DFT results

Formula	Symmetry	Case	Method	Remark	Result
As2 Ga4 In1 P3	#160	uniaxially strained by +1.5% along [11-20]	SevenNet-0+D3(BJ) (machine-learned potential)	-	lowest optical-branch frequency at the BZ center (negative for an imaginary mode) 38.62 cm-1
Hg2Al	P63mc	-	PBEsol	without LO-TO splitting	highest-frequency Γ mode without LO–TO splitting 194 cm-1
Co1 Ge1 Mn1 Zr1	#216	biaxial ε_∥ = +3%, (001) plane	PBEsol	-	lowest optical-branch frequency at the BZ center (negative for an imaginary mode) 169.2 cm-1
Fe1 Lu1 O6 Sr2	#225	-	HSE06	not the ground state; without LO-TO splitting	highest-frequency Γ mode without LO–TO splitting 786 cm-1
Na3 Nb1 S2 Se2	#42	-	LDA	-	E_f -1.0 eV atom⁻¹
Se1 Sn1 Sr2 Te3	#40	-	GW (G0W0@r2SCAN)	-	calculated bandgap 2.5 eV
Ir1 P1 Sb1	#14	-	mTASK	doubtful	hole effective mass m_h* harmonically averaged over directions 0.321 m0
K2LuGaO4	P2/m	-	WC	-	calculated min. direct gap 2.348 eV
BaZnO2	P3121	-	r2SCAN	-	lowest optical-branch frequency at the BZ center (negative for an imaginary mode) 75.96 cm-1; average ε_∞ 3.873; isotropically averaged refractive index n(λ → ∞) 1.968; signed birefringence (n_ε − n_ω) 0.012
MnAl	Pm-3m	-1% biaxial strain in the (111) plane	r2SCAN	-	lowest optical-branch frequency at the BZ center (negative for an imaginary mode) 306.9 cm-1
Au1 Li1 Pd6 Pt4	#139	-	r2SCAN	without LO-TO splitting	highest-frequency Γ mode without LO–TO splitting 324 cm-1
Al2 Mg1 Ti5	#65	-	SCAN	doubtful: it includes the strain energy of another functional's geometry	enthalpy of mixing ΔH_mix from the I4/mmm end members Ti3Al and Mg3Al 43.49 meV per atom
Al2 As2 Sr1	#194	-	r2SCAN+D3(BJ)	-	calculated bandgap 0.5 eV
PtZn2Ge	P63/mmc	-	r2SCAN+SOC	-	volume 16 Å^3/atom
MgHg3S2Te2	Amm2	-	PET-OMAD-S (machine-learned potential)	without LO-TO splitting	highest-frequency Γ mode without LO–TO splitting 304 cm-1
Ca2 N3 Ta1	#15	-	HSEsol	-	speed of sound (shear waves, polycrystal) 3.252 km s⁻¹; Debye temperature (elastic) 439.2 K
Ga1 Ni1 Y1	#194	-	r2SCAN	-	stiffness matrix element C44 47.72 GPa; Voigt-Reuss-Hill Poisson ratio ν_VRH 0.343; longitudinal sound velocity v_l (polycrystalline) 4.614 km s⁻¹; speed of sound (shear waves, polycrystal) 2.258 km s⁻¹; Debye temperature (elastic) 285.8 K
Br1 Cl1 H2 K4 O2	#6	-	HSE06+BSE	-	binding energy E_bind of the lowest momentum-direct exciton 1.166 eV; lowest optically allowed excitonic transition energy 4.124 eV; index of refraction at 589 nm (excitons included) 1.709
Ag4 Sr1 Zn1	#187	-	HSE06	doubtful	electronic density of states near the Fermi level (within about 0.4 eV) 0.323 states/eV per atom
Ba4 Ca1 Te5	#139	-	LDA	doubtful: it includes the strain energy of another functional's geometry	E_f -1.7 eV atom⁻¹
Au4 Ga1 Mg4 Sn3	#215	-	r2SCAN	without LO-TO splitting	highest-frequency Γ mode without LO–TO splitting 238 cm-1
Na2MgHgF6	R3	+1% uniaxial strain along [1-100]	evGW0@r2SCAN	-	calculated min. direct gap 7.142 eV
Ca2PdAl3	R-3m	-	PBEsol	-	basal-plane ρλ 12.07 10⁻¹⁶ Ω m²; (ρλ)_c 13.62 10⁻¹⁶ Ω m²; Voigt-Reuss-Hill Poisson ratio ν_VRH 0.228; longitudinal sound velocity v_l (polycrystalline) 6.035 km s⁻¹; speed of sound (shear waves, polycrystal) 3.583 km s⁻¹; Debye temperature (elastic) 437.2 K
Na2ThAu2Se4	C2/m	-	MGGAC	-	hole effective mass m_h* harmonically averaged over directions 0.430 m0